First-principles data

LDA run on Br3Cs2I3Zr [R3m, rhombohedral], neutral Cs vacancy (V_Cs) (site 2 of 2), periodic cell with 36 atoms (remark: doubtful: the moment doesn't fit the electron count, so bands are partly filled on this k-mesh) finished: total spin magnetic moment of the cell = 0.763 Bohr magnetons, largest atomic spin magnetic moment = 0.066 Bohr magnetons
r2SCAN run on As2B11Si [Cm, monoclinic], mid pair finished: lattice parameter along the a axis = 11.10 Å, b-axis length = 6.147 Å, unit cell dimension c = 8.899 Å, shortest Si–Si distance = 2.379 Å
PBE run on CN2Ta3 [Amm2, orthorhombic] finished: DOS within ~0.2 eV of E_F = 0.222 states/eV per atom
LDA run on As2B3Sb [Imm2, orthorhombic] finished: lattice parameter along the a axis = 3.461 Å, b-axis length = 10.39 Å, unit cell dimension c = 4.907 Å
PBEsol run on RuFe2Ni3 [P4/mmm], (110) surface, 3.5 Å film finished: average nearest-neighbor distance ⟨d_NN⟩ = 2.374 Å, distance between the top and bottom atomic planes of the slab = 1.739 Å, min. internuclear distance = 2.326 Å
HSE06+D3(BJ) run on AsI3 [P-31m, trigonal], two-dimensional structure, 3-layer stack finished: computed VBM–CBM gap = 2.65 eV; vs experimental value: bulk AsI3 (R-3): band gap = 2.08 eV (293 K, indirect, optical absorption)
AM05 run on Ti4GaAlC2 [P-6m2], neutral Ti-on-Al antisite, 32-atom cell finished: DOS within ~0.4 eV of E_F = 0.506 states/eV per atom
r2SCAN run on As2GaIn3P2 [Amm2, orthorhombic] finished: bulk modulus = 66 GPa